Calculated properties

Compound	Symmetry	Method	Area-averaged γ of the equilibrium crystal shape (ECS) [J/m2]	Degree of flatness of the equilibrium particle shape	Equilibrium crystal shape (ECS) elongation	Wulff shape sphericity Ψ	Formation energy at a particle size of 5 nm [eV/atom]
MgIn8	Immm	r²SCAN+rVV10	0.54	1	1.03	0.95	0.084